First-principles data

compound, space group, case, functional, remark, result, experiment
rhombohedral CrF3, "R-3c, #167", "neutral native chromium interstitial, 32-atom host supercell, F-rich regime", r2SCAN+rVV10, doubtful: it includes the strain energy of another functional's geometry, ΔE_f 14.8 eV, -
orthorhombic Ni3Sn, "Pmmn, #59", "neutral nickel monovacancy (site 2 of 2), supercell size: 32 atoms", DFT-r2SCAN, -, D(E) averaged from about 0.4 eV below to about 0.4 eV above E_F 0.750 states/eV per atom, -
Li5TaO5, C2/m, "Hf substituting for Ta, 1 in 6", DFT-PBE, -, computed maximum bandgap in the neighbourhood of the Fermi energy 3.759 eV; computed HOMO-LUMO gap 0.000 eV, -
tetragonal CeRuPO, "P4/nmm, #129", "(100) slab, 6.0 Å thick layer", DFT-PBEsol, doubtful, D(E) averaged from about 0.2 eV below to about 0.2 eV above E_F 1.356 states/eV per atom, -
monoclinic SnSi3O8, "C2, #5", -, DFT-PBE, -, lattice parameter along the a axis 7.331 Å; cell parameter along the b axis 7.301 Å; c 7.341 Å, -
monoclinic ScGa4Al3N8, "Pm, #6", -, PBE0, -, computed maximum bandgap in the neighbourhood of the Fermi energy 4.744 eV; computed HOMO-LUMO gap 4.744 eV, -
monoclinic MgZnCd6S3Se5, "Cm, #8", -, PET-OMat-S (machine-learned potential), -, K_0 49 GPa, -
trigonal TiSiC2, "P3m1, #156", "niobium substitutional on titanium (site 1 of 2), 1/8 substitution", DFT-PBE, -, lattice parameter along the a axis 3.213 Å; c 10.66 Å; average distance from the dopant site to its 4 nearest neighbors 2.039 Å; ΔV/V (per-atom volumes) 0.681 %, -
TaGe2, -, "slab cut parallel to the (0001) plane, thickness ~11 Å, Al replacing the outermost Ge atoms", DFT-PBEsol, -, D(E) averaged from about 0.2 eV below to about 0.2 eV above E_F 0.561 states/eV per atom, -
rhombohedral Ga4AlSb5, "R3m, #160", -, SevenNet-l3i5+D3(BJ) (machine-learned potential), -, shear modulus (VRH average) 16.48 GPa; Young's modulus (Voigt–Reuss–Hill average) 43.94 GPa; c11 67.92 GPa; c12 32.57 GPa; c13 30.11 GPa; c33 73.07 GPa, -
orthorhombic CSi2, "Imma, #74", "(110) slab, 5.1 Å thick layer", DFT-PBE, doubtful: the gap is so narrow that the bands may be crossed or inverted, computed lowest direct band-gap energy E_dir 0.746 eV, -
monoclinic Ni2GeSi, "P2_1/m, #11", "(001) slab, 17.0 Å thick layer", DFT-PBE, -, work function Φ 4.3 eV, -
rhombohedral ScGeBiTe4, "R3m, #160", -, DFT-r2SCAN, doubtful: it includes the strain energy of another functional's geometry, E_f -0.6 eV atom⁻¹, -
PbCd4S5, C2/m, "(010) surface, 7.8 Å film", DFT-r2SCAN, -, nearest-neighbor distance averaged over all atoms 2.554 Å; slab thickness d between the centres of the outermost atoms 6.813 Å; minimum distance between any two atoms 2.470 Å, -
triclinic Bi2Sb2STe5, "P1, #1", "neutral tellurium monovacancy (site 1 of 5), 30-atom host supercell, chemical potentials taken from the elemental phases", DFT-PBE, doubtful: it includes the strain energy of another functional's geometry, ΔE_f 1.0 eV, -
tetragonal RhPt, "P4/mmm, #123", "(110) slab, 9.6 Å thick layer", DFT-PBEsol, -, surface energy 2.5 J m-2, -
SnBiSbTe4, R3m, "sheet, 1 layer", DFT-r2SCAN, doubtful, CBM depth below vacuum 4.2 eV, -
tetragonal PbSi4C5, "I-4, #82", "neutral carbon monovacancy (4-fold site), supercell size: 30 atoms", DFT-PBEsol, "doubtful: the moment doesn't fit the electron count, so bands are partly filled on this k-mesh", net spin magnetic moment per cell 1.25 Bohr magnetons; largest on-site spin moment 0.074 Bohr magnetons, -
orthorhombic Zr2Pt2SiGe3, "Pmm2, #25", -, DFT-PBE, -, D(E) averaged from about 0.4 eV below to about 0.4 eV above E_F 0.497 states/eV per atom, -
δ′-NbN, "P6_3/mmc, #194", "(11-20) slab, 8.9 Å thick layer", PET-OMAD-S (machine-learned potential), -, surface energy 2.5 J m-2, -
Ca3Cu2O4Cl2, I4/mmm, "(101) surface, 7.6 Å film", DFT (LDA), doubtful: it includes the strain energy of another functional's geometry, surface energy 1.3 J m-2, -
Sn3Ge3P5N3, P-6, -, revPBE, doubtful: it includes the strain energy of another functional's geometry, mixing energy relative to Sn3Ge3N8 and Sn3Ge3P8 in the P-6 structure 255.9 meV per atom, -
hexagonal Cd4TeSe3, "P6_3mc, #186", -, DFT-PBEsol, -, average volume per atom 30 Å^3/atom, -
monoclinic Zn3S2Se, "Cm, #8", "neutral sulfur monovacancy (site 1 of 2), biaxially strained by +1.2% in the (11-20) plane ({110} in cubic notation), cell of 24 atoms, elemental reference states", DFT (LDA), doubtful: it includes the strain energy of another functional's geometry, ΔE_f 4.5 eV, -
HfSnO4, -, "slab cut parallel to the (010) plane, t_film ≈ 10 Å, surface ∥ parent {110}_tet", DFT-PBE, -, computed E_gap 1.4 eV, -
InI, Cmcm, "sheet, 2 layers", HSE06@PBE, -, CBM depth below vacuum 2.9 eV, -
smithsonite (ZnCO3), "R-3c, #167", -, DFT-PBEsol, -, hole conductivity effective mass (directional harmonic mean) 1.660 m_e, -
LaLuAl2O6, Imm2, -, DFT-PBEsol, -, electron effective mass 0.84 m_e, -
tetragonal WReO6, "P4/mmm, #123", "chlorine substitutional on oxygen (next to 2 Re), 1/24 substitution", DFT-PBE, -, D(E) averaged from about 0.4 eV below to about 0.4 eV above E_F 0.221 states/eV per atom, -
corundum-type In2O3, -, "(0001) slab, 7.3 Å thick layer", AM05, -, CBM depth below vacuum 5.0 eV, In2O3 (Ia-3): electron affinity 4.5 eV
tetragonal SnPb2S3, "I4/mmm, #139", "(110) slab, 8.9 Å thick layer", HSE06@PBE, -, CBM depth below vacuum 3.4 eV, -
orthorhombic Na2SeO4, "Fddd, #70", "neutral antisite sodium on the selenium sublattice, 28-atom host supercell, chemical potentials taken from the elemental phases", DFT-PBEsol, doubtful, ΔE_f 10.3 eV, -